Simulation summary

crystal	symmetry	theory	result	observed
HMgPd3	Pm-3m	r2SCAN	density 9.01 g/cm³; decomposition energy (negative if stable) -24 meV/atom; E_coh per atom 3.72 eV per atom; Fermi-level density of states 0.65 per eV per atom	-
TlSbS4	P4/nbm	rev-vdW-DF2	total magnetic moment per atom 0.00 μB per atom	-
Mg2O6SiTi	R3	r2SCAN	density 3.87 g/cm³; decomposition energy (negative if stable) 85 meV/atom; E_coh per atom 6.05 eV per atom	-
AgBi2La	P4/nmm	r2SCAN	heat of formation -0.68 eV per atom	-
IrRaSb	P213	PBEsol	volume per atom 29.5 Å3/atom	-
Rb2Ga12Se13	P-6	r2SCAN+rVV10	volume per atom 29.7 Å3/atom	-
rhombohedral pyrochlore La3O14Sb3Zn2	-	r2SCAN	highest hole effective mass in any crystal direction 2.24 m_0; vertical energy spacing from the valence band edge to the next band below 0.00 eV; smallest vertical gap to the next band up among states near the conduction band edge 1.10 eV; minimum energy spacing between the highest and second-highest valence bands near the band edge 0.00 eV; energy of the lowest opposite-spin conduction state above the conduction band minimum 0.00 eV; energy separation between the VBM and the opposite-spin valence band edge 0.00 eV	-
Li4Ni3Zn3	P4/mmm	r2SCAN	heat of formation -0.09 eV per atom	-
potassium bicarbonate	P21/c	r2SCAN+rVV10	density 2.28 g/cm³; decomposition energy (negative if stable) -61 meV/atom; E_coh per atom 4.92 eV per atom	density 2170 kg/m³ (298 K)
CsHI2	I4/mcm	rev-vdW-DF2	volume per atom 40.8 Å3/atom	-
C2HfMo	R-3m	r2SCAN	density 10.99 g/cm³; decomposition energy (negative if stable) 102 meV/atom; E_coh per atom 7.33 eV per atom; Fermi-level density of states 0.31 per eV per atom	-
FeLa2NaO6	R-3	r2SCAN+U	volume per atom 12.3 Å3/atom	-